Calculated properties

r2SCAN+rVV10 predicts that the reaction Ru(tmm)(CO)3 → C7H5O3Ru* + H* (by C-H scission; Ru(tmm)(CO)3 = tricarbonyl(trimethylenemethane)ruthenium) at a full inhibitor layer of acetone (bound by acetone → C3H5O* + ½ H2; 4.4 per nm²), less one molecule per cell, on bare Ru(0001) (1.57 nm² cell) (remark: not checked against measurements; no path to this product was searched; the inhibitors move aside, over an unknown barrier) has an E(adsorbed products) − E(separated reactants) of -2.79 eV. transition-state theory on optB88-vdW//r2SCAN+rVV10 predicts that Hf(NO3)4 adsorbed on a full inhibitor layer of aniline (bound by aniline + OH* → C6H6N* + H2O; 4.2 per nm²), less one molecule per cell, on amorphous HfO₂ with 6.7 OH/nm² (1.19 nm² supercell) (remark: not checked against measurements; one patch of a glass that a learned potential made; with estimated vibrations) has a kB T² d ln k_des/dT for molecular desorption at 250 °C of 0.87 eV, a log10 of the first-order rate constant for molecular desorption in s⁻¹ at 150 °C of 7.2, a log10 of the first-order rate constant for molecular desorption in s⁻¹ at 250 °C of 9.2 and a log10 of the first-order rate constant for molecular desorption in s⁻¹ at 350 °C of 10.6. transition-state theory on optB88-vdW//r2SCAN+rVV10 predicts that (cyclopentadienyl)indium adsorbed on a full inhibitor layer of butanethiol (bound by BuSH → C4H9S* + ½ H2; 5.6 per nm²), less one molecule per cell, on bare TiN(100) slab (10 Pa gas pressure, 1.78 nm² cell) (remark: not checked against measurements; its electronic state is in doubt; the reference layer relaxed to a lower form; with estimated vibrations) has a log10 of the equilibrium fractional coverage by the intact molecule at 250 °C, ignoring reactions of -8.1. transition-state theory on r2SCAN+rVV10 gives the reaction MoCl5 → MoCl4* + Cl* at a full inhibitor layer of (dimethylamino)trimethylsilane (bound by SiMe3(NMe2) → SiC5H14N* + H*; 2.7 per nm²), less one molecule per cell, on bare CoSi2(111), ending in a Si-Co-Si trilayer (1.10 nm² cell, gas at 10 Pa) (remark: not checked against measurements; from a constrained structure, not a true saddle; the adsorbed precursor is ionized, so this holds only at about one per cell; with estimated vibrations) a log₁₀ of the forward reaction rate per surface site (s⁻¹) at 400 °C, back reaction ignored of 4.1. transition-state theory on rev-vdW-DF2//r2SCAN+rVV10 predicts that the reaction [C6H5N]H* + MoO2Cl2 → [C6H5N]MoO2Cl* + HCl at a full inhibitor layer of aniline (bound by aniline → C6H6N* + ½ H2; 3.9 per nm²) on clean c-TaN(100), distorted (10 Pa gas pressure, 1.54 nm² cell) (remark: not checked against measurements; from a constrained structure, not a true saddle; its electronic state is in doubt; the adsorbed precursor is ionized, so this holds only at about one per cell; the ideal slab's distortion is peculiar to this cell; with estimated vibrations) has a log10 of the net rate per site in s⁻¹ at 250 °C, for this reaction in the absence of competing ones of -18.8, a log10 of the net rate per site in s⁻¹ at 400 °C, for this reaction in the absence of competing ones of -15.2 and a log10 of the net rate per site in s⁻¹ at 550 °C, for this reaction in the absence of competing ones of -12.9. transition-state theory on rev-vdW-DF2//r2SCAN+rVV10 predicts that the reaction [C4H9S]* + WOCl4 → Cl* + [C4H9S]WOCl3 at a full inhibitor layer of butanethiol (bound by BuSH → C4H9S* + ½ H2; 6.1 per nm²) on clean W(110) (10 Pa gas pressure, 1.48 nm² cell) (remark: not checked against measurements; from a constrained structure, not a true saddle; the adsorbed precursor is ionized, so this holds only at about one per cell; the top may be a constrained point on the way into the layer; with estimated vibrations) has a log10 of the net rate per site in s⁻¹ at 250 °C, for this reaction in the absence of competing ones of -33.3, a log10 of the net rate per site in s⁻¹ at 400 °C, for this reaction in the absence of competing ones of -26.0 and a log10 of the net rate per site in s⁻¹ at 550 °C, for this reaction in the absence of competing ones of -21.4. r2SCAN+rVV10 predicts that HfCl4 adsorbed on a full inhibitor layer of isopropanol (bound by iPrOH → C3H7O* + ½ H2; 3.4 per nm²), less one molecule per cell, on clean Cu(111) (1.48 nm² supercell) (remark: not checked against measurements) has a ΔE_ads for the molecularly adsorbed state (negative = stable) of -1.08 eV. transition-state theory on HSE06-D3(BJ)//r2SCAN+rVV10 gives tetraisopropoxohafnium adsorbed on H-passivated Si(100)-2×1 with each dimer atom bonded to one H (2.36 nm² supercell) (remark: not checked against measurements) a log10 of the first-order rate constant for molecular desorption in s⁻¹ at 150 °C of 9.3, a log10 of the first-order rate constant for molecular desorption in s⁻¹ at 250 °C of 11.3 and a log10 of the first-order rate constant for molecular desorption in s⁻¹ at 350 °C of 12.6. r2SCAN+rVV10 gives trichloro(cyclopentadienyl)hafnium adsorbed on disordered RuO₂ on Ru(0001) with an OH density of 3.8 nm⁻² (ruthenium native-oxide model) (1.57 nm² supercell) (remark: a structure isn't fully relaxed; includes a change of the surface's moments; one patch of a glass that a learned potential made) a nearest-neighbor distance from the molecule's Hf to surface O of 2.07 Å, a nearest-neighbor distance from the molecule's Cl to surface Ru of 2.40 Å, a nearest-neighbor distance from the molecule's Cl to surface H of 2.11 Å, a maximum adsorption-induced Hf–Cl bond stretching in the molecule of 12 % and a net Bader charge of the adsorbed molecule of 0.22 e. r2SCAN+rVV10 predicts that the reaction O-[C3H9Si]* + Hf(NMe2)4 → O-Hf(NMe2)3* + [C3H9Si]NMe2 (Hf(NMe2)4 = tetrakis(dimethylamido)hafnium) at a full inhibitor layer of (dimethylamino)trimethylsilane (bound by SiMe3(NMe2) + H* → SiC3H9* + C2H7N; 2.8 per nm²), less one molecule per cell, on hydroxyl-covered wurtzite ZnO(0001) (bridging OH coverage 5.6 nm⁻²) (1.44 nm² supercell) (remark: an unconfirmed saddle; the polar slab has an unscreened field) has an interatomic distance between the reacting silicon and nitrogen atoms at the transition state of 1.89 Å, an interatomic distance between the reacting hafnium and oxygen atoms at the transition state of 2.09 Å, an interatomic distance between the reacting silicon and oxygen atoms at the transition state of 2.08 Å and an interatomic distance between the reacting hafnium and nitrogen atoms at the transition state of 2.30 Å. r2SCAN+rVV10 predicts that the reaction C10H23Si* + H2 → C10H24Si + H* at a full inhibitor layer of (dimethylamino)dimethyl(octyl)silane (bound by SiMe2(nOct)(NMe2) + H* → SiC10H23* + C2H7N; 2.7 per nm²) on amorphous Al₂O₃ with 7.2 OH/nm² (1.11 nm² supercell) (remark: this method missed its lab check on layers' densities and losses; a lower path may exist; crowded by its periodic images; includes a surface proton's move; one patch of a glass that a learned potential made; other bonds change too; the slab has a lower form) has an Ea from the adsorbed state of 2.41 eV. optB88-vdW//r2SCAN+rVV10 gives the reaction Mo(CO)6 → MoC6O6(NH2)* (in which the surface's Si-N bond parts, with what it took from the surface in brackets) at a full inhibitor layer of octylphosphonic acid (bound by OctPO3H2 + NH2* → PC8H18O3* + NH3; 4.3 per nm²), less one molecule per cell, on amorphous Si₃N₄ film surface with NH₂ and NH site densities of 4.3 and 4.3 nm⁻², respectively (1.16 nm² supercell) (remark: not checked against measurements; from a constrained structure, not a true saddle; its edge-sharing tetrahedra may be unusually reactive; one patch of a glass that a learned potential made; the reference layer relaxed to a lower form; the slab has a lower form) an ETS relative to the separated reactants of 3.87 eV, an Ea from the adsorbed state of 4.54 eV and an increase in TS energy caused by the inhibitor, relative to the uninhibited surface, each at its best site of 2.97 eV. transition-state theory on r2SCAN+rVV10 predicts that the reaction HfCl4 → HfCl3* + Cl* at a full inhibitor layer of 3-hexyne (bound by hexyne + H* → C6H11*; 2.8 per nm²), less one molecule per cell, on wurtzite CoO(0001) with 5.7 bridging OH per nm² (a model of cobalt's native oxide) (1.40 nm² cell, gas at 10 Pa) (remark: not checked against measurements; the product can fall back, so it assumes a further step that takes 1 s; with estimated vibrations) has a log10 of the net rate per site in s⁻¹ at 150 °C, for this reaction in the absence of competing ones of -0.7, a log10 of the net rate per site in s⁻¹ at 250 °C, for this reaction in the absence of competing ones of -0.3 and a log10 of the net rate per site in s⁻¹ at 350 °C, for this reaction in the absence of competing ones of -0.1. transition-state theory on rev-vdW-DF2//r2SCAN+rVV10 predicts that the reaction O-H* + RuCp2 → O-Ru(C5H5)* + CpH (RuCp2 = bis(cyclopentadienyl)ruthenium) on amorphous MoO₃ slab with a surface OH density of 4.1 per nm², modeling the native oxide on molybdenum (10 Pa gas pressure, 1.46 nm² cell) (remark: this method missed its lab check on sticking probabilities; a structure isn't fully relaxed; an electron probably moves on adsorption; an upper limit; from a constrained structure, not a true saddle; its electronic state is in doubt; one patch of a glass that a learned potential made; the adsorbed molecule is an ion; with estimated vibrations) has a log10 of the net rate per site in s⁻¹ at 150 °C, for this reaction in the absence of competing ones of -14.8, a log10 of the net rate per site in s⁻¹ at 250 °C, for this reaction in the absence of competing ones of -12.1, a log10 of the net rate per site in s⁻¹ at 350 °C, for this reaction in the absence of competing ones of -10.1 and a log10 of the net rate per site in s⁻¹ at 450 °C, for this reaction in the absence of competing ones of -8.7. r2SCAN+rVV10 gives the reaction MoCl5 → MoCl4* + Cl* at a full inhibitor layer of hexanethiol (bound by HexSH → C6H13S* + ½ H2; 5.9 per nm²) on clean Mo(110) (1.54 nm² supercell) (remark: not checked against measurements; the inhibitors move aside, over an unknown barrier; the top may be a constrained point on the way into the layer) an ETS relative to the separated reactants of 0.69 eV. rev-vdW-DF2//r2SCAN+rVV10 gives the reaction Mo(CO)3(cht·H)* + H2 → MoH(CO)3* + cht·H2 on non-crystalline TiO₂ (OH coverage 4.1 nm⁻²) carrying the adduct of O-H* + Mo(cht)(CO)₃ → O-Mo(CO)₃(cht·H)* (1.46 nm² supercell) (remark: not checked against measurements; one patch of a glass that a learned potential made) an Ea from the adsorbed state of 1.13 eV, an ETS relative to the separated reactants of 1.04 eV, an E(adsorbed products) − E(separated reactants) of 0.15 eV, a ΔE, separated reactants → separated products of 0.89 eV, an overall reaction energy, separated reactants to separated products (annealed surface) of 0.27 eV and a desorption energy of the gaseous by-product of 0.74 eV. transition-state theory on r2SCAN+rVV10 gives the reaction HfCl4 → HfCl3* + Cl* at a full inhibitor layer of aniline (bound by aniline + OH* → C6H6N* + H2O; 3.3 per nm²), less one molecule per cell, on hydroxylated hexagonal La₂O₃(0001) (10.0 OH/nm²) (10 Pa gas pressure, 1.20 nm² cell) (remark: not checked against measurements; from a constrained structure, not a true saddle; the inhibitors move aside, over an unknown barrier; the slab has a lower form; the surface has many forms, and lower ones may exist; with estimated vibrations) a log10(ν / s⁻¹) of the reaction out of the adsorbed state at 250 °C of 13.1 and a log10[k(250 °C)/s⁻¹] for the adsorbed precursor state reacting of 8.9. transition-state theory on rev-vdW-DF2//r2SCAN+rVV10 gives the reaction C5H13O2Si* + H2O → C5H14O2Si + OH* at a full inhibitor layer of trimethoxy(propyl)silane (bound by Si(nPr)(OMe)3 → SiC5H13O2* + CH3O*; 1.3 per nm²) on pristine C54-TiSi₂(001) (10 Pa gas pressure, 1.57 nm² cell) (remark: r2SCAN+rVV10 missed its lab check on layers' densities and losses; the slab has a lower form) a log10 of the net rate per site in s⁻¹ at 150 °C, for this reaction in the absence of competing ones of 3.5, a log10 of the net rate per site in s⁻¹ at 250 °C, for this reaction in the absence of competing ones of 3.2, a log10 of the net rate per site in s⁻¹ at 350 °C, for this reaction in the absence of competing ones of 2.9 and a log10 of the net rate per site in s⁻¹ at 450 °C, for this reaction in the absence of competing ones of 2.7. transition-state theory on r2SCAN+rVV10 predicts that the reaction Ru(PhEt)(Et-chd) → Ru(PhEt)* + Et-chd* (Ru(PhEt)(Et-chd) = (1-ethyl-1,4-cyclohexadiene)(ethylbenzene)ruthenium) on clean Co(0001) (10 Pa gas pressure, 1.47 nm² cell) (remark: this method missed its lab check on sticking probabilities; crowded by its periodic images; from a constrained structure, not a true saddle; the adsorbed molecule has a nearly broken bond; with estimated vibrations) has a log10 of the net rate per site in s⁻¹ at 150 °C, for this reaction in the absence of competing ones of 1.7, a log10 of the net rate per site in s⁻¹ at 250 °C, for this reaction in the absence of competing ones of 3.8, a log10 of the net rate per site in s⁻¹ at 350 °C, for this reaction in the absence of competing ones of 4.1 and a log10 of the net rate per site in s⁻¹ at 450 °C, for this reaction in the absence of competing ones of 4.0. r2SCAN+rVV10 gives the reaction N-H* + MoOCl4 → N-MoCl4(OH)* on α-cristobalite SiO₂(101) with a surface NH₂ density of 4.9 nm⁻² (1.63 nm² supercell) (remark: this method missed its lab check on barriers; other bonds change too; the saddle may be that of another motion; the slab has a lower form; the surface is metastable, as it has a lower form) an Ea from the adsorbed state of 1.51 eV and an ETS relative to the separated reactants of 0.23 eV. transition-state theory on HSE06-D3(BJ)//r2SCAN+rVV10 gives the reaction O-[C4H12NSi]* + HfCl4 → O-HfCl3* + [C4H12NSi]Cl at a full inhibitor layer of bis(dimethylamino)dimethylsilane (bound by SiMe2(NMe2)2 + H* → SiC4H12N* + C2H7N; 1.4 per nm²), less one molecule per cell, on Cu₂O(100) model of the Cu native oxide, with 5.6 bridging OH sites per nm² (10 Pa gas pressure, 1.43 nm² cell) (remark: not checked against measurements; with estimated vibrations) a log10[k(250 °C)/s⁻¹] for the adsorbed precursor state reacting of -8.5. transition-state theory on HSE06-D3(BJ)//r2SCAN+rVV10 gives the reaction MoO2Br* + H2 → MoHOBr(OH)* on amorphous Ta₂O₅ with 4.7 OH per nm², carrying the product of O-H* + MoO₂Br₂ → O-MoO₂Br* + HBr (10 Pa gas pressure, 1.27 nm² cell) (remark: not checked against measurements; one patch of a glass that a learned potential made; the precursor's own reaction is doubtful; the reference surface relaxed to a lower form; the slab has a lower form; with estimated vibrations) a log10[k(250 °C)/s⁻¹] for the adsorbed precursor state reacting of -4.9.